Simulation summary

Task: estimate the LDA result for monoclinic In₃GaAlPAs₄ [Cm] (remark: doubtful: it includes the strain energy of another functional's geometry).
Answer: ΔH_mix relative to Ga₄AlPAs₄ (Imm2) and In₄AlPAs₄ (Imm2) 4.141 meV/atom